Computed values

(10-10)-oriented Hf6Sn2Ge surface [P-62m], 19.6 Å thick layer; SG4 (remark: doubtful: it includes the strain energy of another functional's geometry); specific surface energy: 2.1 J m-2
Ba5Sr4Ca4 [P-1]; HISS; electronic DOS in a window of about ±0.4 eV centered on the Fermi energy: 1.105 states/eV per atom
Sc2FeRh5B2 [P4/mbm], Co_Rh (14-fold site), 1 out of 20; DFT-PBEsol; substitution energy E_sub: 0.7 eV
Cs2MgI4 [I4/mmm]; DFT-PBEsol; bulk modulus B: 13 GPa
HfCo4Ga3 [P4/mmm]; PBEsol+DMFT; largest paramagnetic-state d-shell local moment at long times: 0.227 μB; max. d-shell μ_inst: 1.396 μB; ratio of the quasiparticle effective mass to the band mass: 1.451
(100)-oriented BeHgS2 surface [Pna2_1], 16.0 Å thick layer; HSE12s; computed E_gap: 2.8 eV
(11-20)-oriented SrAl2Ge2O8 surface [P-3], 8.0 Å thick layer; DFT (LDA) (remark: doubtful: it includes the strain energy of another functional's geometry); specific surface energy: 1.5 J m-2
Y10In3Sn3 [P-62m], V_Y^0 (next to 3 In, 3 Sn and 2 Y), 32 atoms per supercell; MS1; electronic DOS in a window of about ±0.4 eV centered on the Fermi energy: 0.909 states/eV per atom
FeRh2S4 [Fd-3m]; DFT (LDA); volume: 15 A^3/atom
GdCo9Si2 [I4_1/amd]; PET-OMat-S (machine-learned potential); E_f: -0.3 eV/atom
(0001)-oriented NiSnSb surface [R-3m], 7.0 Å thick layer; DFT-HSE06 (remark: doubtful: it includes the strain energy of another functional's geometry); specific surface energy: 0.4 J m-2
CuBSSe [Cc], (010) surface, 3.6 Å film; DFT-r2SCAN; electron affinity: 3.8 eV